BaCaTi2O6 (Amm2), at 600 K by r2SCAN meta-GGA -> lattice thermal conductivity within one 100 nm grain (a) 3.4 W/(m K), lattice thermal conductivity within one 100 nm grain (b) 2.7 W/(m K), lattice thermal conductivity within one 100 nm grain (c) 2.1 W/(m K)
MgCdZn2Te4 (I-42m) by HSE06 hybrid DFT -> electronic permittivity 6.60, refractive index 2.57, birefringence 0.002, reflectance below the gap 0.193, electronic polarisability 38.5 Å³ per formula unit
Ga₂Te₅ (C2/m), at 600 K by r2SCAN+rVV10 -> frequency below which heat is carried (50%) 32 cm-1, frequency below which heat is carried (90%) 85 cm-1
PdCaF₄ (I4/mcm), electron carriers by HSE06 + SOC -> Seebeck coefficient at 600 K (doping 1e+18 per cm³) -755 μV/K, Seebeck coefficient at 600 K (doping 1e+19 per cm³) -557 μV/K, Seebeck coefficient at 600 K (doping 1e+20 per cm³) -360 μV/K, Seebeck coefficient at 600 K (doping 1e+21 per cm³) -174 μV/K
Ga2SbS4 (P4/nnc), holes by r2SCAN + SOC -> Seebeck coefficient at 600 K (doping 1e+18 per cm³) 736 μV/K, Seebeck coefficient at 600 K (doping 1e+19 per cm³) 537 μV/K, Seebeck coefficient at 600 K (doping 1e+20 per cm³) 340 μV/K, Seebeck coefficient at 600 K (doping 1e+21 per cm³) 148 μV/K
Ge₃F₈ (P2₁/c) by r2SCAN+rVV10 -> rms displacement along one axis at 0 K (Ge) 0.045 Å, rms displacement along one axis at 0 K (F) 0.066 Å
SrH₂ (P6₃/mmc), electron carriers by HSE06 + SOC -> Seebeck coefficient at 900 K (doping 1e+18 per cm³) -646 μV/K, Seebeck coefficient at 900 K (doping 1e+19 per cm³) -448 μV/K, Seebeck coefficient at 900 K (doping 1e+20 per cm³) -255 μV/K, Seebeck coefficient at 900 K (doping 1e+21 per cm³) -94 μV/K
In₃CuP₂Te₂ (P-4m2) by r2SCAN+rVV10 -> vibrational free energy (50 K) 29 meV/atom, vibrational free energy (100 K) 23 meV/atom, vibrational free energy (200 K) 0.0 meV/atom, vibrational free energy (298 K) -34 meV/atom, vibrational free energy (600 K) -181 meV/atom, vibrational free energy (1000 K) -436 meV/atom
high-pressure clinoenstatite (MgSiO3) (C2/c), electrons by r2SCAN + SOC -> Seebeck coefficient at 300 K (doping 1e+18 per cm³) -384 μV/K, Seebeck coefficient at 300 K (doping 1e+19 per cm³) -195 μV/K, Seebeck coefficient at 300 K (doping 1e+20 per cm³) -59 μV/K
double perovskite NbLuCa₂O₆ by r2SCAN meta-GGA -> rms displacement along one axis at 298 K (Ca) 0.087 Å, rms displacement along one axis at 298 K (Lu) 0.063 Å, rms displacement along one axis at 298 K (Nb) 0.058 Å, rms displacement along one axis at 298 K (O) 0.086 Å
AgMg₂Sr (Cmcm) by r2SCAN meta-GGA -> plasma energy 4.5 eV, root mean square Fermi speed 0.62 ×10⁶ m/s, states of both spins at Fermi level 0.55 per eV per atom, electron phonon coupling lambda 0.29, transport electron phonon coupling 0.28, phonon energy below which half of the transport coupling lies 14 meV
Cr₂YSr₃O₈ (P1) by r2SCAN+U and HSE06 -> static dielectric constant 18.6